Computed values

Task: estimate the DFT (r2SCAN) result for FeCoP [Pnma] (remark: doubtful: it includes the strain energy of another functional's geometry).
Answer: formation enthalpy -0.44 eV per atom

Task: estimate the SevenNet-l3i5 (machine-learned potential) result for the (100) surface of WTaO4 [P-421m] (7.5 Å film).
Answer: surface formation energy 1.10 J m-2